Computed values

scalar-relativistic LDA predicts that a single gas-phase pair of neutral B and Lu atoms (lowest-energy state found, zero impact parameter, as a function of c.m. collision energy) (remark: not checked against measurements) has a distance of closest approach (at 1 eV) of 1.570 Å, a distance of closest approach (at 3 eV) of 1.449 Å, a distance of closest approach (at 10 eV) of 1.246 Å, a distance of closest approach (at 30 eV) of 1.037 Å, a distance of closest approach (at 100 eV) of 0.811 Å and a distance of closest approach (at 300 eV) of 0.604 Å.

scalar-relativistic r2SCAN gives a single gas-phase pair of neutral B and As atoms (lowest-energy state found, zero impact parameter, as a function of c.m. collision energy) (remark: not checked against measurements) a distance of closest approach (at 1 eV) of 1.398 Å, a distance of closest approach (at 3 eV) of 1.332 Å, a distance of closest approach (at 10 eV) of 1.191 Å, a distance of closest approach (at 30 eV) of 0.994 Å, a distance of closest approach (at 100 eV) of 0.735 Å and a distance of closest approach (at 300 eV) of 0.531 Å.

scalar-relativistic Hartree-Fock predicts that a single gas-phase pair of neutral Cl and La atoms (lowest-energy state found, zero impact parameter, as a function of c.m. collision energy) (remark: not checked against measurements) has a distance of closest approach (at 1000 eV) of 0.592 Å and a distance of closest approach (at 3000 eV) of 0.4027 Å.

scalar-relativistic ωB97M-V predicts that a single gas-phase pair of neutral In and Te atoms (lowest-energy state found, zero impact parameter, as a function of c.m. collision energy) (remark: not checked against measurements) has a distance of closest approach (at 1000 eV) of 0.732 Å and a distance of closest approach (at 3000 eV) of 0.528 Å.